Computed values

Crystal & Space group & Functional & Result \\
\hline
rhombohedral KNa2ScI6 & R3 & r²SCAN+rVV10 & quadrupole coupling size (Sc) 0.827 MHz; highest NQR line (Sc) 0.177 MHz \\
tetragonal La2ScMg5 & I4/mmm & r2SCAN & quadrupole coupling size (Sc) 1.65 MHz; highest NQR line (Sc) 0.354 MHz \\
monoclinic Zr2TiNiPd3As4 & Pm & r2SCAN & quadrupole coupling size (Ni) 14.3 MHz; highest NQR line (Ni) 7.19 MHz \\
rhombohedral K3CuS2 & R-3c & r²SCAN+rVV10 & quadrupole coupling size (Cu) 60.1 MHz; highest NQR line (Cu) 30.0 MHz; field gradient Vzz (S) 4.23 ×10²¹ V/m²; field gradient's asymmetry (S) 0.00; quadrupole coupling size (S) 7.09 MHz; highest NQR line (S) 3.55 MHz \\
tetragonal Cr5GeB2 & I4/mcm & r2SCAN & quadrupole coupling size (B) 0.494 MHz; highest NQR line (B) 0.256 MHz \\
orthorhombic HfTaCo & Ima2 & r2SCAN & quadrupole coupling size (Ta) 1337 MHz; highest NQR line (Ta) 257 MHz; field gradient Vzz (Co) -2.03 ×10²¹ V/m²; field gradient's asymmetry (Co) 0.31; quadrupole coupling size (Co) 20.6 MHz; highest NQR line (Co) 4.37 MHz \\
monoclinic Ba2Pd2Ga & C2/c & r2SCAN & quadrupole coupling size (Pd) 193 MHz; highest NQR line (Pd) 56.3 MHz; field gradient Vzz (Ga) -2.66 ×10²¹ V/m²; field gradient's asymmetry (Ga) 0.30; quadrupole coupling size (Ga) 11.0 MHz; highest NQR line (Ga) 5.59 MHz \\
monoclinic V8Ga2Al & C2/m & r2SCAN & quadrupole coupling size (Al) 5.70 MHz; highest NQR line (Al) 1.71 MHz \\
tetragonal CsMnBr2Cl & P4/mmm & r²SCAN+U+rVV10 & quadrupole coupling size (Mn) 9.41 MHz; highest NQR line (Mn) 2.82 MHz; field gradient Vzz (Br) 22.1 ×10²¹ V/m²; field gradient's asymmetry (Br) 0.07; quadrupole coupling size (Br) 165 MHz; highest NQR line (Br) 82.4 MHz \\
ZnNiF4 & C2/c & r²SCAN+U & quadrupole coupling size (Ni) 2.71 MHz; highest NQR line (Ni) 1.49 MHz \\
KScI4 & C2/c & r²SCAN+rVV10 & quadrupole coupling size (Sc) 5.17 MHz; highest NQR line (Sc) 1.09 MHz \\
tetragonal magnesium gallium selenide (MgGa2Se4) & I-42m & r²SCAN+rVV10 & quadrupole coupling size (Ga) 0.685 MHz; highest NQR line (Ga) 0.343 MHz; field gradient Vzz (Se) -24.5 ×10²¹ V/m²; field gradient's asymmetry (Se) 0.63 \\
rhombohedral Ca2Mn2Zn15 & R-3m & r2SCAN & quadrupole coupling size (Mn) 16.0 MHz; highest NQR line (Mn) 4.77 MHz \\
monoclinic CaLaBiFeO6 & Pc & r²SCAN+U & quadrupole coupling size (La) 66.0 MHz; highest NQR line (La) 14.1 MHz; field gradient Vzz (Bi) -5.43 ×10²¹ V/m²; field gradient's asymmetry (Bi) 0.97; quadrupole coupling size (Bi) 55.4 MHz; highest NQR line (Bi) 8.49 MHz \\
rhombohedral Mg4InGa2 & R-3m & r2SCAN & quadrupole coupling size (Ga) 4.53 MHz; highest NQR line (Ga) 2.26 MHz \\
trigonal RbCu3Se2 & P-3m1 & r²SCAN+rVV10 & quadrupole coupling size (Cu) 37.8 MHz; highest NQR line (Cu) 18.9 MHz; field gradient Vzz (Se) 8.58 ×10²¹ V/m²; field gradient's asymmetry (Se) 0.00 \\